{"compound": "AgCs2SbTe4", "space_group": "Fddd, no. 70", "method": "r²SCAN+rVV10", "mass density [g/cm³]": 5.28, "energy above the convex hull of competing phases [meV/atom]": 48, "E_coh [eV per atom]": 2.78}
{"compound": "Ni2Sm2Sr2TlO9", "space_group": "Fmm2, no. 42", "method": "DFT-r2SCAN", "mass density [g/cm³]": 7.52, "energy above the convex hull of competing phases [meV/atom]": 8, "density of states at the Fermi level [per eV per atom]": 0.08}
{"compound": "ordered Ga0.5Al0.5GeSi2Te", "space_group": "P3m1, no. 156", "method": "r²SCAN+rVV10", "mass density [g/cm³]": 4.12, "energy above the convex hull of competing phases [meV/atom]": 16, "E_coh [eV per atom]": 4.08}
{"compound": "Ga2ZnMo", "space_group": "I4/mmm, no. 139", "method": "OFR2", "mass density [g/cm³]": 8.67, "density of states at the Fermi level [per eV per atom]": 0.10}
{"compound": "AgCs3", "space_group": "P63/mcm, no. 193", "method": "DFT-r2SCAN", "mass density [g/cm³]": 2.41, "energy above the convex hull of competing phases [meV/atom]": 69, "E_coh [eV per atom]": 1.16, "density of states at the Fermi level [per eV per atom]": 0.88}
{"compound": "ordered Cs2BeSn0.5Ge0.5Te4", "space_group": "F222, no. 22", "method": "r²SCAN+rVV10", "mass density [g/cm³]": 4.60, "energy above the convex hull of competing phases [meV/atom]": 42, "E_coh [eV per atom]": 3.10}
{"compound": "germanium dibromide", "space_group": "P21/m, no. 11", "method": "r²SCAN+rVV10", "mass density [g/cm³]": 3.75, "E_coh [eV per atom]": 2.89}
{"compound": "PaLiO3", "space_group": "Cmcm, no. 63", "method": "DFT-r2SCAN", "mass density [g/cm³]": 8.25, "energy above the convex hull of competing phases [meV/atom]": -35, "E_coh [eV per atom]": 6.68}
{"compound": "In3Th5B", "space_group": "P63/mcm, no. 193", "method": "DFT-PBEsol", "mass density [g/cm³]": 10.34, "energy above the convex hull of competing phases [meV/atom]": 49, "density of states at the Fermi level [per eV per atom]": 0.92}
{"compound": "IrOs2W", "space_group": "Cmcm, no. 63", "method": "DFT-r2SCAN", "mass density [g/cm³]": 21.76, "energy above the convex hull of competing phases [meV/atom]": -21, "E_coh [eV per atom]": 8.05, "density of states at the Fermi level [per eV per atom]": 0.44}
{"compound": "ScC", "space_group": "P-62m", "method": "DFT-r2SCAN", "mass density [g/cm³]": 3.81, "energy above the convex hull of competing phases [meV/atom]": 11, "E_coh [eV per atom]": 6.41, "density of states at the Fermi level [per eV per atom]": 0.24, "measured": "ScC (hexagonal): density = 3.577 g/cm³ (X-ray)"}
{"compound": "Zr4PtN3", "space_group": "P63/mmc, no. 194", "method": "DFT-r2SCAN", "mass density [g/cm³]": 8.97, "energy above the convex hull of competing phases [meV/atom]": 140, "E_coh [eV per atom]": 6.98, "density of states at the Fermi level [per eV per atom]": 0.50}
{"compound": "Rb3Po4O12", "space_group": "Im-3m, no. 229", "method": "DFT-r2SCAN", "mass density [g/cm³]": 7.12, "energy above the convex hull of competing phases [meV/atom]": 84, "E_coh [eV per atom]": 3.41, "density of states at the Fermi level [per eV per atom]": 0.12}
{"compound": "In2Sb2Te5", "space_group": "R-3m", "method": "r²SCAN+rVV10", "mass density [g/cm³]": 5.98, "energy above the convex hull of competing phases [meV/atom]": 16, "E_coh [eV per atom]": 2.87}
{"compound": "PaO2Br", "space_group": "Cmcm, no. 63", "method": "DFT-r2SCAN", "mass density [g/cm³]": 6.43, "energy above the convex hull of competing phases [meV/atom]": -57, "E_coh [eV per atom]": 6.61}
{"compound": "Si12BC11", "space_group": "P3m1, no. 156", "method": "DFT-r2SCAN", "mass density [g/cm³]": 3.15, "energy above the convex hull of competing phases [meV/atom]": 75, "E_coh [eV per atom]": 6.28, "density of states at the Fermi level [per eV per atom]": 0.13}
{"compound": "rutile nickel dioxide", "method": "DFT-r2SCAN", "mass density [g/cm³]": 5.79, "E_coh [eV per atom]": 4.20, "density of states at the Fermi level [per eV per atom]": 0.75}
{"compound": "LiCrSb4O8", "space_group": "P-4b2", "method": "DFT-r2SCAN", "mass density [g/cm³]": 5.38, "energy above the convex hull of competing phases [meV/atom]": -2, "E_coh [eV per atom]": 4.41}
{"compound": "Pt2BaB2", "space_group": "I4/mmm, no. 139", "method": "DFT-PBEsol", "mass density [g/cm³]": 10.61, "energy above the convex hull of competing phases [meV/atom]": 239, "density of states at the Fermi level [per eV per atom]": 0.27}
{"compound": "Al2B3", "space_group": "R-3m", "method": "DFT (LDA)", "mass density [g/cm³]": 3.16, "energy above the convex hull of competing phases [meV/atom]": 25, "density of states at the Fermi level [per eV per atom]": 0.17}
{"compound": "BaMgBe4", "space_group": "P6/mmm", "method": "DFT-PBEsol", "mass density [g/cm³]": 3.17, "energy above the convex hull of competing phases [meV/atom]": 352, "density of states at the Fermi level [per eV per atom]": 0.51}
{"compound": "Cu4BaTe2", "space_group": "Cmmm, no. 65", "method": "DFT-PBEsol", "mass density [g/cm³]": 7.53, "energy above the convex hull of competing phases [meV/atom]": 170, "density of states at the Fermi level [per eV per atom]": 0.23}
{"compound": "MoSeS", "space_group": "P-3m1", "method": "r²SCAN+rVV10", "mass density [g/cm³]": 5.93, "energy above the convex hull of competing phases [meV/atom]": 13, "E_coh [eV per atom]": 4.79}
{"compound": "InSb2Se", "space_group": "C2/m, no. 12", "method": "rev-vdW-DF2", "mass density [g/cm³]": 6.18, "energy above the convex hull of competing phases [meV/atom]": 62, "density of states at the Fermi level [per eV per atom]": 0.22}
{"compound": "Ba3SiO", "space_group": "R-3, no. 148", "method": "DFT-r2SCAN", "mass density [g/cm³]": 4.50, "energy above the convex hull of competing phases [meV/atom]": 230, "E_coh [eV per atom]": 3.89, "density of states at the Fermi level [per eV per atom]": 0.48}
{"compound": "Sc4SnSb3", "space_group": "Pm-3m", "method": "DFT-r2SCAN", "mass density [g/cm³]": 5.40, "energy above the convex hull of competing phases [meV/atom]": 68, "E_coh [eV per atom]": 4.30, "density of states at the Fermi level [per eV per atom]": 0.28}
{"compound": "Pb6Ca4Si6O21Cl2", "space_group": "P63/m, no. 176", "method": "r²SCAN+rVV10", "mass density [g/cm³]": 5.68, "energy above the convex hull of competing phases [meV/atom]": -13, "E_coh [eV per atom]": 5.71, "measured": "density = 5.43 g/cm³ (nasonite, printed as specific gravity)"}
{"compound": "Mg2ZnAs2", "space_group": "I41/acd", "method": "DFT-r2SCAN", "mass density [g/cm³]": 3.91, "energy above the convex hull of competing phases [meV/atom]": 59, "E_coh [eV per atom]": 2.68}
{"compound": "Na5Tb4Si4O16F", "space_group": "I-4", "method": "DFT-r2SCAN", "mass density [g/cm³]": 5.20, "energy above the convex hull of competing phases [meV/atom]": -8}
{"compound": "ordered CsW3Br1.5Cl5.5", "space_group": "P31c, no. 159", "method": "DFT-r2SCAN", "mass density [g/cm³]": 5.08, "energy above the convex hull of competing phases [meV/atom]": 11, "E_coh [eV per atom]": 4.20}
{"compound": "ordered Ba1.5Sr0.5ScTaO6", "space_group": "P21/m, no. 11", "method": "DFT-r2SCAN", "mass density [g/cm³]": 6.89, "energy above the convex hull of competing phases [meV/atom]": 5, "E_coh [eV per atom]": 6.79}
{"compound": "Ce3La7Ca3N13", "space_group": "Cm, no. 8", "method": "DFT-r2SCAN", "mass density [g/cm³]": 6.24, "energy above the convex hull of competing phases [meV/atom]": 24, "E_coh [eV per atom]": 5.65}